Simulation summary

substitutional S on the O site near the interface of amorphous HfO2 on monolayer MoS2 (1.4 Å into the amorphous HfO2 from interface 2, at a site bonded to 4 Hf) was studied in r²SCAN+rVV10 (remark: one site in one model; shallow levels aren't counted; includes a wider rearrangement of the stack), where its stable charge with the Fermi level at the VBM of monolayer MoS2 equals 2 e and its stable charge with the Fermi level at the CBM of monolayer MoS2 equals 0.00 e. A Zn atom (bonded to 1 N at 1.90 Å and 3 O at 1.96 to 2.18 Å; bonded to the added N; 0.1 Å into the amorphous Al2O3 from the interface) at an O vacancy with 2 N in place of 2 O beside it (charge 0; 0.7 Å into the amorphous Al2O3 from the interface) in a stack of amorphous Al2O3 on amorphous InGaZn4O7 was studied in r²SCAN ΔSCF on HSE06 geometries (remark: atoms' shifts narrowly missed their lab check; one small model of the interface; includes a wider rearrangement of the stack; atoms move off their sites), where its core-level Zn 2p binding-energy shift (relative to the same atom without the defect) equals 0.19 eV.